First-principles data

* Ta5Ir4Pd in P4/mmm: r2SCAN meta-GGA L* 75, a* -2, b* (CIELAB color) -6, CIE 1976 a,b chroma 6
* Ca2MnI6 in R-3: HSE06 hybrid DFT calculated lowest direct bandgap 4.24 eV, calculated band-gap energy (incl. SOC) 3.93 eV
* SrAg2GeSe2S2 in C2: r2SCAN meta-GGA stiffness coefficient c11 61.7 GPa, stiffness coefficient c12 40.1 GPa, stiffness coefficient c13 22.6 GPa, stiffness coefficient c22 99.0 GPa, stiffness coefficient c23 34.3 GPa, stiffness coefficient c33 51.4 GPa
* Gd2ZnFeO6 in R-3: r2SCAN+U magnetic moment 1.8 Bohr magnetons per atom
* Y4PtCu3 in Pmm2: r2SCAN meta-GGA bare intraband plasma frequency ħω_p 3.71 eV, lowest principal unscreened plasma frequency 2.70 eV, first (lowest) plasmon energy 12.37 eV, plasmonic quality factor −ε1/ε2 at 633 nm 0.80, opaque-surface solar absorptance α_sol 38 %, daylight transmission at 10 nm thickness 41 %
* VWPd6 in P-6m2: r2SCAN meta-GGA G 81.1 GPa, Young's modulus 216 GPa, Poisson coefficient 0.33, density 12.3 g/cm^3, K 210 GPa, universal elastic anisotropy index 0.41
* La3Ag2Al in P4/mmm: r2SCAN meta-GGA mean net atomic charge of La from Bader analysis 1.23 e, mean net atomic charge of Ag from Bader analysis -1.24 e, mean net atomic charge of Al from Bader analysis -1.19 e
* BaGa2Te2Se2 in Cccm: r2SCAN+rVV10 shifted to the HSE06 gap na(589 nm) 2.95, nb(589 nm) 2.51, n (E ∥ c, λ = 589 nm) 2.92
* Ta5W4Mn in P4/mmm: r2SCAN meta-GGA E_f -0.1 eV/atom
* Y2HfO5 in Pnma: r2SCAN meta-GGA cohesion energy calculated with SO coupling 7.35 eV/atom
* InSbTe3 in P21/m: r2SCAN+rVV10 mean In Bader volume 20.3 Å3, mean Sb Bader volume 25.4 Å3, mean Te Bader volume 38.7 Å3
* Ta2NbSb in Ama2: r2SCAN meta-GGA E_f -0.2 eV/atom
* TiNb2Pd in P4mm: r2SCAN meta-GGA mean net atomic charge of Ti from Bader analysis 1.08 e, mean net atomic charge of Nb from Bader analysis 0.10 e, mean net atomic charge of Pd from Bader analysis -1.29 e
* La5Al9 in R-3m: r2SCAN meta-GGA La 5d orbital occupancy per atom 2.3, normalized first moment of the occupied La 5d projected density of states about EF -1.87 eV, La 4f orbital occupancy per atom 0.1, normalized first moment of the occupied La 4f projected density of states about EF -1.27 eV, Al 3p orbital occupancy per atom 2.1, normalized first moment of the occupied Al 3p projected density of states about EF -2.63 eV
* Y3Te2S2 in C2/m: r2SCAN+rVV10 reflectance trough wavelength 720 nm, dip reflectance 15 %
* AgSnSe2 in R-3m: r2SCAN meta-GGA bare plasma frequency ωpl 4.81 eV, vF,rms 9.19 ×10⁵ m/s, ρ·λ 19.8 ×10⁻¹⁶ Ω m², lowest plasma frequency ωp 4.46 eV, maximum plasma energy ħω_p 4.97 eV, product of bulk resistivity and mean free path (ρ0λ) along the optimal axis 18.7 ×10⁻¹⁶ Ω m²